Computed values

| Compound | Space group | Case | Theory | Remark | Result |
|---|---|---|---|---|---|
| TaNb3Co8 | P3m1 | neutral Co-on-Nb antisite (next to 12 Co and 4 Nb), 36-atom cell | DFT-r2SCAN | - | electronic DOS in a window of about ±0.4 eV centered on the Fermi energy 1.123 states/eV per atom; DOS spin polarization near EF -23.43 %; cell spin magnetic moment 44.49 Bohr magnetons; maximum local spin moment 1.802 Bohr magnetons |
| monoclinic La2Rh2Zn | C2/c, no. 15 | (0 0 1) facet, 3.8 Å film | DFT-r2SCAN | - | workfunction 2.80 eV |
| double perovskite La2CoPtO6 | - | - | HISS | - | calculated band gap 3.92 eV |
| Mg2Si | Pnma | Al substituting for Si, 1 in 16 | DFT-r2SCAN | - | a-axis lattice constant 7.015 Å; unit-cell parameter b 4.192 Å; lattice parameter c 8.031 Å; doped-site bond distance d_avg, averaged over the 9 nearest neighbours 2.876 Å; volume change per atom 0.682 % |
| tetragonal La2Ir3NiP4 | P-4m2, no. 115 | point defect V(P)^{0} (site 1 of 3), 40-atom cell | DFT-HSE06 | - | electronic DOS in a window of about ±0.4 eV centered on the Fermi energy 0.389 states/eV per atom |
| tetragonal Co5Sn7 | I4mm, no. 107 | point defect Ru(Co) (9-fold site), 1 in 15 | SevenNet-l3i5 (machine-learned potential) | - | substitution energy -0.21 eV |
| cubic ThIrBi | F-43m, no. 216 | - | r²SCAN+SOC | - | V/N 26.5 A^3/atom |
| trigonal Ga3BN3P | P3m1, no. 156 | - | DFT-r2SCAN | - | a-axis lattice constant 3.184 Å; lattice parameter c 10.55 Å |
| trigonal SnTi2Se6 | P-31m, no. 162 | - | rev-vdW-DF2 | - | c33 34.39 GPa; c44 12.90 GPa; Γ-point frequency of the computational cell's topmost phonon branch 272.6 1/cm; Poisson's ratio (Voigt–Reuss–Hill average) 0.291 |
| monoclinic ordered PtSe1.5Te0.5 | Pm, no. 6 | 2D sheet, 1 layer | HSE12s | doubtful: this k-mesh is coarse for a metal | electron affinity (EA) 4.03 eV |
| Hf3TiC2N2 | P4/mmm | neutral C-on-N antisite, 32-atom cell | DFT-r2SCAN | - | mean radial displacement of the defect's first coordination shell (positive outward) -0.026 Å; largest host-atom relaxation distance 0.099 Å |
| Sc3Rh2PdGa3 | P-62m | (10-10) surface, 6.2 Å film | vdW-DF2 | - | workfunction 3.95 eV |
| tetragonal Mo3B2 | P4/mbm, no. 127 | point defect Y(Mo) (12-fold site), 4.17% Y | DFT-HSE06 | - | electronic DOS in a window of about ±0.4 eV centered on the Fermi energy 0.385 states/eV per atom |
| tetragonal MgY2Ag | P4/mmm, no. 123 | - | DFT-r2SCAN | - | calculated band gap 0.00 eV |
| tetragonal SiS2 | I-42d | Ni substituting for Si, 1 in 8 | PBEsol+DMFT | - | largest lasting magnetic moment of any d shell in the paramagnetic regime 0.486 Bohr magnetons; maximum instantaneous local moment of a d shell 1.097 Bohr magnetons |
| orthorhombic Sr5Pb3F | Fmmm, no. 69 | point defect Sb(Pb) (9-fold site), 1 in 12 | DFT-HSE06 | - | electronic DOS in a window of about ±0.4 eV centered on the Fermi energy 0.436 states/eV per atom |
| orthorhombic ScAl2 | Cmmm, no. 65 | - | DFT-r2SCAN | - | electronic DOS in a window of about ±0.4 eV centered on the Fermi energy 0.367 states/eV per atom |
| tetragonal AgCdHgAlTe4 | I-4, no. 82 | - | PET-MAD-S 1.6+D3(BJ) (machine-learned potential) | - | heat of formation -0.39 eV atom⁻¹ |
| LaCoO3 | Pnma | (001) surface, 8.1 Å film | DFT-PBEsol | - | net spin moment 0.32 μ_B/atom |
| trigonal GaAl2N3 | P31m, no. 157 | point defect C(N) (next to 2 Al and 2 Ga), 1 in 18 | mBEEF | - | cell spin magnetic moment 1 Bohr magnetons; maximum local spin moment 0.322 Bohr magnetons |
| cubic MnCo7 | Fm-3m, no. 225 | - | DFT-PBEsol | - | electronic DOS in a window of about ±0.4 eV centered on the Fermi energy 1.444 states/eV per atom; DOS spin polarization near EF -14.04 %; maximum local spin moment 1.922 Bohr magnetons |
| orthorhombic molybdenum diphosphide | Cmc21, no. 36 | (1 0 0) facet, 6.2 Å film | DFT-r2SCAN | - | E_surf 2.40 J/m2 |
| In8P5As3 | P3m1 | neutral In vacancy (site 3 of 8), 48-atom cell, from the pure elements | DFT-r2SCAN | - | defect formation energy 3.91 eV |
| orthorhombic CsUHfTe5 | Pmma, no. 51 | - | PET-OMat-S (machine-learned potential) | - | θD from the mean sound velocity 116.7 K |